Simulation summary

LAK on r²SCAN geometries run on α-Ga2O3 (R-3c) with Mo on 3.12% of the Ga sites (1.3×10²¹ cm⁻³), periodic array of neutral dopants, at the undoped r2SCAN lattice, no spin-orbit coupling (remark: not checked against measurements) finished: computed mean energy of the majority-spin Mo d level in the gap (above the valence band edge) = 2.71 eV, computed bottom of the majority-spin Mo d level in the gap (above the valence band edge) = 2.66 eV, computed top of the majority-spin Mo d level in the gap (above the valence band edge) = 2.80 eV, filling of the majority-spin Mo d level in the gap = 100 %, share on Mo of the majority-spin Mo d level in the gap = 79 %
r2SCAN meta-GGA run on Sc at the Σ3(110) twist GB in bcc Mo, taking the place of molybdenum atoms, 4.75 solute atoms per square nanometre (remark: the solute's site lies off the boundary plane; the solute changed the boundary's structure) finished: shortest Sc-Sc distance = 2.73 Å, shortest Sc-Mo distance = 2.74 Å, Bader charge of the Sc solute = 1.30 e, expansion normal to the boundary, relative to the clean one = 0.12 Å
r2SCAN meta-GGA run on amorphous multicomponent oxide with In, Ga and Zn cations in a mole ratio of 1:4:1, O atom (bonded to 2 Ga and 1 Zn at 1.83 to 1.97 Å), non-defective cell, melt-quench realization 4 (remark: such values missed their lab check; a learned potential made the glass) finished: quadrupole coupling C_Q of ¹⁷O = 3.75 MHz, field-gradient asymmetry η = 0.76
ωB97M-V/SMD//B3LYP-D4 run on H₃PO₄-mediated Si–O bond scission in the SiO₂ model cluster SiF₃-OSiF₃ in water, 1 M etchant, 3 more waters treated explicitly, associative channel (remark: this method missed its lab check; the change with temperature is unreliable) finished: Gibbs energy barrier at 80 °C (largest rise from the reactants or any minimum reached first) = 43.8 kJ/mol, log10 of the Eyring rate per bond in s⁻¹ (80 °C, 1 mol/L of etchant) = 6.4, Gibbs energy barrier at 160 °C (largest rise from the reactants or any minimum reached first) = 61.9 kJ/mol, log10 of the Eyring rate per bond in s⁻¹ (160 °C, 1 mol/L of etchant) = 5.5